Calculated properties

Q: What does r2SCAN give for YRh2In (space group P4/mmm)?
A: The field gradient Vzz (Y) is 1.92 ×10²¹ V/m², the field gradient's asymmetry (Y) is 0.00, the field gradient Vzz (Rh) is -5.78 ×10²¹ V/m², the field gradient's asymmetry (Rh) is 0.16, the field gradient Vzz (In) is 4.39 ×10²¹ V/m² and the field gradient's asymmetry (In) is 0.00.

Task: estimate the r2SCAN result for tetragonal YNi$_2$Sn$_2$ (space group I4/mmm, No. 139).
Answer: field gradient Vzz (Sn) 12.1 ×10²¹ V/m² and field gradient's asymmetry (Sn) 0.00

Q: What does r2SCAN+rVV10 give for trigonal KYCu$_2$Sb$_2$ (space group P$\bar{3}$m1, No. 164)?
A: The field gradient Vzz (K) is -0.98 ×10²¹ V/m², the field gradient's asymmetry (K) is 0.00, the quadrupole coupling size (K) is 1.43 MHz, the highest NQR line (K) is 0.716 MHz, the field gradient Vzz (Y) is 0.26 ×10²¹ V/m² and the field gradient's asymmetry (Y) is 0.00.

Q: What does r2SCAN give for orthorhombic Ag$_2$AsO$_4$ (space group Fddd, No. 70)?
A: The field gradient Vzz (Ag) is -3.26 ×10²¹ V/m², the field gradient's asymmetry (Ag) is 0.52, the field gradient Vzz (As) is -1.14 ×10²¹ V/m², the field gradient's asymmetry (As) is 0.01, the quadrupole coupling size (As) is 8.58 MHz and the highest NQR line (As) is 4.29 MHz.

Q: What does r2SCAN give for tetragonal Y$_5$InGe$_2$ (space group I4/mcm, No. 140)?
A: The field gradient Vzz (In) is -2.06 ×10²¹ V/m², the field gradient's asymmetry (In) is 0.00, the quadrupole coupling size (In) is 38.5 MHz, the highest NQR line (In) is 6.42 MHz, the field gradient Vzz (Ge) is 3.84 ×10²¹ V/m² and the field gradient's asymmetry (Ge) is 0.74.

Task: estimate the r2SCAN+rVV10 result for tetragonal carbon dioxide (space group P4$_2$/mnm, No. 136).
Answer: field gradient Vzz (C) -3.56 ×10²¹ V/m², field gradient's asymmetry (C) 0.05, field gradient Vzz (O) 7.44 ×10²¹ V/m², field gradient's asymmetry (O) 0.06, quadrupole coupling size (O) 4.61 MHz and highest NQR line (O) 1.38 MHz

Q: What does r2SCAN give for Ca12Cu5In (space group Immm)?
A: The field gradient Vzz (In) is -5.16 ×10²¹ V/m², the field gradient's asymmetry (In) is 0.73, the quadrupole coupling size (In) is 96.3 MHz and the highest NQR line (In) is 15.3 MHz.

Q: What does r2SCAN give for tetragonal RuRh$_6$Pd (space group P4/mmm, No. 123)?
A: The field gradient Vzz (Ru) is -0.76 ×10²¹ V/m², the field gradient's asymmetry (Ru) is 0.00, the quadrupole coupling size (Ru) is 8.49 MHz, the highest NQR line (Ru) is 2.55 MHz, the field gradient Vzz (Pd) is -0.38 ×10²¹ V/m² and the field gradient's asymmetry (Pd) is 0.00.